Simulation summary

We ran PBEsol + Landauer transport on the (32-54) twin interface in WC-type TaN (remark: the same calculation in r2SCAN missed its lab check on pure metals' clean boundaries; sensitive to the cell, as the crystal has few channels; its magnetic state is unsure) and found that its specific resistance is 31.9 fΩ m², its mean electron reflection probability is 56.6 % and its Landauer conductance per area is 0.01778 ×10¹⁵ S/m².